{"compound": "YMg3Ag4", "space_group": "P4/mmm", "method": "r²SCAN", "real part ε_1 of the complex permittivity for 633 nm light": -15, "imaginary dielectric function ε_2(633 nm)": 15}
{"compound": "monoclinic C₆H₁₃O₃P", "space_group": "P2₁/m", "method": "r²SCAN+rVV10", "calculated direct gap E_g^dir [eV]": 6.49}
{"compound": "rhombohedral Ni₇Te₆O₁₈Cl₂", "space_group": "R-3", "method": "r²SCAN+U", "Ni 3d electron count per atom (filled states)": 8.2, "nickel 3d band centre (filled states only, valence band top at zero) [eV]": -2.75, "Te 5s electron count per atom (filled states)": 1.3, "tellurium 5s band centre (filled states only, valence band top at zero) [eV]": -8.35, "Te 5p electron count per atom (filled states)": 1.9, "tellurium 5p band centre (filled states only, valence band top at zero) [eV]": -4.26}
{"compound": "tetragonal Zn₂CuZr₃", "space_group": "P4/mmm", "method": "r²SCAN", "zz component of the Cu electric-field-gradient tensor in its principal axis system [×10²¹ V/m²]": -2.19, "asymmetry parameter η of the Cu EFG tensor": 0.00, "absolute value of eQV_zz/h at the copper nucleus [MHz]": 11.6, "highest Cu NQR frequency [MHz]": 5.81, "zz component of the Zn electric-field-gradient tensor in its principal axis system [×10²¹ V/m²]": -0.49, "asymmetry parameter η of the Zn EFG tensor": 0.00}